The etch step (*N)2(*NH)SiCl + HF(g) → (*N)(*NH)SiClF + *NH (HF breaking the Si-N back bond (to *N)) on β-Si3N4(0001) with 6.0 NH2 and 6.0 NH per nm² (1.50 nm² cell) was studied in r2SCAN+rVV10 (remark: charges from the smooth valence density), where its summed Bader partial charge of the atoms supplied by the gas (after reaction, before product desorption) equals -0.45 e.